amorphous SiO2 bearing 4.1 OH groups per square nanometer, surface O atom (bonded to Si, and to Zr of the adsorbate; 0.5 Å below the adsorbate-free surface's top heavy atom; one of 2 alike) beside the adsorbed product of the step O-H* + O-ZrCl3* → (O)2ZrCl2* + HCl (earlier: ZrCl4 binds at O-H and loses Cl as HCl), adsorbed at a surface density of 0.69 × 10¹⁴ per cm² / PBEsol ΔSCF on r²SCAN+rVV10 geometries (remark: its lab check passed, but had no case like this; one small patch, and a learned potential made the glass; the surface is metastable, as it has a lower form; the product may have lower forms) / O 1s XPS binding energy referred to the vacuum level of the surface before adsorption and calibrated to a single measured peak 537.55 eV / O 1s chemical shift referenced to the substrate's own O 1s line -0.62 eV
hydroxylated α-Al2O3(0001) (15.3 bridging OH/nm²), surface O atom (bonded to H and 2 Al, and to Zr of the adsorbate; donating 2 H bonds to O; level with the adsorbate-free surface's top heavy atom; one of 3 alike) beside intact adsorbed ZrCl4, adsorbed at a surface density of 0.73 × 10¹⁴ per cm² / r²SCAN ΔSCF on r²SCAN+rVV10 geometries (remark: its lab check passed, but had no case like this) / O 1s XPS binding energy referred to the vacuum level of the surface before adsorption and calibrated to a single measured peak 536.08 eV / O 1s chemical shift referenced to the substrate's own O 1s line 1.84 eV / initial-state contribution to the O 1s core-level shift relative to the substrate peak 1.50 eV / relaxation contribution to the O 1s chemical shift with respect to the substrate peak 0.34 eV
bare monoclinic HfO2(-111), surface O atom (bonded to H and 2 Hf; 0.1 Å above the adsorbate-free surface's top heavy atom) beside reacted hexafluoroacetylacetone (enol) (split into C5HF6O2 (on Hf) and H (on O)), coverage 0.76 per nm² / HSE06 ΔSCF on r²SCAN+rVV10 geometries (remark: its lab check passed, but had no case like this; other products may be lower) / O 1s XPS binding energy referred to the vacuum level of the surface before adsorption and calibrated to a single measured peak 537.11 eV / O 1s chemical shift referenced to the substrate's own O 1s line 1.62 eV